We ran HSE06 on the Zr–vacancy complex (ZrLa–VO) in A-lanthanum oxide (charge 0, spin 1/2, on the O site with 4 La at a mean 2.39 Å, about Cs symmetry, nucleus: La with 7 O at 2.36 to 2.69 Å, 3.99 Å from the atom with the most spin, mean of 2 alike) (remark: hardly checked against measurements for such a metal; this charge is never the stable one; the orbital term is left out, and may be large; the isotropic part lacks core polarization) and found that its smallest-magnitude principal value of the HFC tensor A(¹³⁹La) is 8.01 MHz, its intermediate-magnitude principal value of the ¹³⁹La hyperfine tensor is 8.71 MHz and its largest-magnitude principal value of the ¹³⁹La hyperfine tensor is 9.70 MHz.
When the post-reaction complex of the ligand exchange NiHCl + AlH₃ → NiH₂ + AlH₂Cl in the gas phase (spin triplet) is calculated with r2SCAN-D4//ωB97X-D3(BJ) (remark: not checked against measurements), the ΔH_298 with respect to the isolated reactants is -196.5 kJ/mol.
We ran ωB97M-V/C-PCM//B3LYP-D4 on the aqueous cleavage of the Si-O bond of Si(OSiH3)2F-OSiH3 (a cluster model of SiO2) by water (helped by F⁻) (3 further explicit waters, etchant at 1 mol/L, associative path) (remark: this method missed its lab check; in ωB97M-V/SMD it lies below a neighboring minimum, so is no barrier from that side) and found that its ΔG‡ of TS3 (step with 2 H transfers) with respect to the separated reactants at 25 °C is 50.3 kJ/mol.
We ran LAK on r2SCAN geometries on an In atom (bonded to 4 O; 2.84 Å from the defect) at an O vacancy (charge +2; the missing O was bonded to 4 In; nearest metals In at 2.3 Å, In at 2.7 Å, In at 2.7 Å, In at 2.8 Å and In at 3.4 Å) in amorphous indium-zinc oxide (5:1 In:Zn) (remark: such values missed their lab check, which had only other elements; a learned potential made the glass) and found that its ¹¹⁵In NMR quadrupolar coupling parameter C_Q is 235 MHz.
When a short-circuited capacitor of tetragonal P4mm PbTiO₃ (001) between a SrO-terminated SrRuO₃(001) bottom electrode and an Au(001) top electrode (TiO₂-ended film 17 cation planes thick, cubic perovskite SrRuO₃ and fcc Au in-plane matched to the film, abrupt single-domain, polarization pointing down) is calculated with HSE06 band edges on the r2SCAN+rVV10 line-up (remark: this method missed its lab check; the top electrode is strained by up to 5.7%; sensitive to the k-mesh; carriers spilled into the film in r2SCAN+rVV10, so barriers and fields reflect a pinned band edge, not the interface), the n-type Schottky barrier with polarisation pointing away from the interface is 1.40 eV, the electron barrier height for polarization directed toward the interface is 0.13 eV, the p-type SBH (polarization away from the interface) is 1.46 eV and the hole barrier height for polarization directed toward the interface is 2.72 eV.
When a Cl atom (bonded to 3 Ta of the surface; one of 5 alike) of reacted Si2Cl6 (split into ClSi (on Ta), 5 × Cl (on Ta) and Si (on Ta)) on bare Ta(110) surface (surface coverage 0.81 nm⁻²) is calculated with r2SCAN on r2SCAN+rVV10 geometries (remark: other products may be lower), the initial-state Bader charge of Cl (no core hole) is -0.70 e, the Bader charge on core-ionised Cl, counting the hole's positive charge is -0.14 e, the screening electrons gained by the adsorbate with the core hole (Bader count, which overstates charge transfer) is 0.55 and the range of initial-state Cl 2p3/2 core-level shifts among like atoms (max − min) is 0.12 eV.
When Co replacing Al (CoAl) in rhombohedral lanthanum aluminate [R3̄c, rhombohedral] (total spin moment of 3 μB in the -1 charge state and 2 μB in the -2 charge state) is calculated with r2SCAN (remark: this method missed its lab check), the (-/2-) charge transition level above the VBM is 3.96 eV and the (-/2-) charge transition level below the CBM is 0.43 eV.
We ran HSE06 on the Ti–vacancy complex (TiGa–VGa) in monoclinic gallium oxide (charge state +1, total spin 1/2, Ga sites with CN = 4 (avg. Ga–O 1.84 Å) and CN = 4 (avg. 1.84 Å), point group ≈ C2) (remark: the ground state is unsure; may be spin-contaminated) and found that its N↑ − N↓ summed over all Ga atoms is -0.01 electrons, its N↑ − N↓ summed over all O atoms is 0.98 electrons and its N↑ − N↓ summed over all Ti atoms is 0.03 electrons.
We ran LDA on r2SCAN+rVV10 geometries on a polar o-phase (Pca21) Hf₀.₅Zr₀.₅O₂ (001) film with 6 layers of metal ions and vacuum on both sides (polar axis along c, alternating Hf/Zr layers, uptake of 2 NH₃ per 26 Å² on each face, face polarity labels taken from the as-cut slab) (remark: not checked against measurements; the film left that phase as it relaxed, and what it became depends on the search; sensitive to the arrangement of H) and found that its vacuum level difference between the polar faces (positive minus negative) is -0.01 eV.
We ran HSE06 ΔSCF on an O atom (bonded to 2 Hf at 1.94 to 1.96 Å with an angle of 136°; 2.5 Å from the defect's centre; 7.0 Å into the amorphous HfO2 from the other interface) at an O vacancy (charge +2; 6.6 Å into the amorphous HfO2 from the interface) in a stack of HfO₂-covered Si(001) (remark: atoms' shifts narrowly missed their lab check; one small model of the interface) and found that its O 1s CLS vs. mean BE inside defect-free a-HfO₂ is -0.39 eV.
We ran rev-vdW-DF2 on an ordered monolayer of the phosphonic acid C18H39O3P (R-PO(OH)2 → RPO3H* + ½ H2, R = octadecyl) on bare Ni(111) (3.21 molecules per nm², 1 per cell) (remark: not checked against measurements) and found that its reaction energy per molecule relative to the uncoated surface and gas-phase molecules (negative = favorable) is -2.90 eV, its reaction energy per unit area relative to the uncoated surface and gas-phase molecules (negative = favorable) is -9.3 eV/nm² and its substrate workfunction (WF) before SAM deposition is 5.39 eV.
We ran HISS on Al on Si's site next to Zr on Si's site in alpha-quartz SiO2 [P3221] (net spin 2 μB at charge +1 and 1 μB at charge 0, in a metastable form at charge +1) (remark: the same atoms are lower as another defect; a real capture probably passes through an excited state; from an extrapolated curve; such barriers missed their lab check, and real ones can be far lower) and found that its non-radiative hole-capture barrier by Marcus theory, starting from charge state 0 is 0.12 eV.